Q: What does HSE06 give for substitutional N at the O site in low-density amorphous InGaZnO₄ (ρ = 5.53 g/cm³) (O site with Ga–O = 1.90 Å and In–O = 2.25, 2.25, 2.32 Å before defect formation) (remark: a learned potential made the glass; not checked against measurements, and a related check on crystals missed; the RPA puts such levels lower in energy; one site in one model)?
A: The Ec − ε(-1/+1) is 0.77 eV.

Q: What does RPBE on rescaled r2SCAN geometries give for the Al-F complex (substitutional Al and off-center substitutional F on two Mo sites) in molybdenum (space group No. 229) (1.99 Å pair in a 108-site cell, parent sites 2.73 Å apart, 1 host atom common to both first shells, F–Mo coordination number 3) (remark: the same calculation in r2SCAN missed its lab check on indium's pairs in Cu and Ag; may include binding to the vacancy beside F; may not be converged with the k-mesh)?
A: The pair binding energy (positive when binding is favorable) is 0.208 eV.

Q: What does PBEsol give for HfO₂ (Pca2₁) (polar-phase (001) in-plane lattice, ε∥ = -1%, this phase in its lowest-energy epitaxial orientation) (remark: not checked against measurements)?
A: The shortest pseudocubic lattice parameter is 4.968 Å, the bpc (apc ≤ bpc ≤ cpc) is 5.075 Å and the largest pseudocubic lattice parameter is 5.176 Å.

Task: estimate the RPBE on rescaled r2SCAN geometries (VASP) result for Zn_Al at the ISF on the (111) plane in aluminium (space group No. 225) (ΔE = E(site) − E(bulk site)) (remark: not checked against measurements).
Answer: site energy at 1.2 Å from the fault center (hexagonal stacking) 0.005 eV, relative energy of the site with local cubic stacking at a distance of 3.5 Å from the middle of the fault 0.013 eV and relative energy of the site with local cubic stacking at a distance of 5.8 Å from the middle of the fault -0.009 eV

Q: What does transition-state theory on RPBE with PBEsol's prefactor give for an Ru self-adatom on Ru(101̄0) (remark: the same calculation in r2SCAN+rVV10 missed its lab check on barriers; functionals disagree on its spin; the slab's magnetism may be an artefact)?
A: The hopping rate per path in the second easiest direction at 25 °C is 1.3e-06 s⁻¹, the hopping rate per path in the second easiest direction at 100 °C is 0.0058 s⁻¹, the hopping rate per path in the second easiest direction at 250 °C is 83 s⁻¹ and the hopping rate per path in the second easiest direction at 400 °C is 17000 s⁻¹.

Task: estimate the transition-state theory on r2SCAN+rVV10 result for H2 adsorbed on OH-terminated amorphous SiO₂ (4.1 groups/nm²) with Mo(CO)₅* from Mo(CO)₆ adsorption (CO given off as the byproduct) (10 Pa gas pressure, 1.45 nm² cell) (remark: not checked against measurements; one patch of a glass that a learned potential made; the slab has a lower form).
Answer: log10 of the equilibrium site occupancy (fraction of sites) by the intact molecule at 250 °C, neglecting reactions -6.3

Q: What does ωB97M-V//ωB97X-D3(BJ) give for gaseous TiH(NHMe)3 (name: hydridotris(methylamido)titanium)?
A: The N 2p character of the orbital vacated on vertical ionization is 73 %, the Ti 3d character of the orbital vacated on vertical ionization is 12 %, the H 1s character of the orbital vacated on vertical ionization is 10 % and the RMS radius of the vertically ionized orbital is 1.4 Å.

Task: estimate the ωB97X-D3(BJ) result for gaseous HSO2⁺ (singlet, rearranged, cation of: hydridodioxosulfur).
Answer: energy of zero-point vibrations 0.503 eV

Q: What does r2SCAN give for a Zn atom (bonded to 5 O; to 4 O without the defect; 2.94 Å from the defect) at an O vacancy (charge 0; the missing O was bonded to 2 In and 1 Ga; nearest metals Ga at 1.6 Å, In at 1.9 Å, In at 2.6 Å, Zn at 2.7 Å and Zn at 2.9 Å) in In-Ga-Zn oxide (amorphous, 2:1:1 metal atomic ratio) (remark: not checked against measurements; a learned potential made the glass; with the core hole its sign may differ)?
A: The initial-state chemical shift of the Zn 1s binding energy from its mean in the defect-free film is -0.36 eV and the defect-induced initial-state shift in the Zn 1s binding energy of the same atom is -0.03 eV.

Q: What does r2SCAN give for Y-doped wurtzite Al₀.₈₃Sc₀.₁₇N with Y on 12.5% of cation sites (zero stress, one Al₃₄Sc₈Y₆N₄₈ special quasirandom structure (SQS)) (remark: the same calculation in r2SCAN+rVV10 missed its lab check)?
A: The basal-plane high-frequency permittivity ε∞,11, 3 ∥ c is 4.93 and the optical dielectric constant along the c-axis is 5.14.

Task: estimate the HSE06 ΔSCF on r2SCAN+rVV10 geometries result for an N atom (bonded to 2 H and C, and to Ga of the surface; donating an H bond to N) of intact adsorbed aniline on bare GaN(10-10) (coverage 1.01 per nm²) (remark: its lab check passed, but had no case like this).
Answer: N 1s core-level binding energy (CLBE, from the surface's pre-adsorption vacuum level, aligned to one measured peak) 405.80 eV and N 1s binding energy shift relative to the substrate peak 4.01 eV

Task: estimate the optB88-vdW//r2SCAN+rVV10 result for the reaction OH* + H2 → H* + H2O on disordered RuO₂ layer on Ru(0001), with 3.8 OH per nm² (a model of ruthenium's native oxide) (simulation cell cross-section 1.57 nm²) (remark: not checked against measurements; its electronic state is in doubt; one patch of a glass that a learned potential made).
Answer: E(adsorbed products) − E(separated reactants) -0.66 eV, ΔE, separated reactants → separated products 0.50 eV and by-product desorption energy 1.16 eV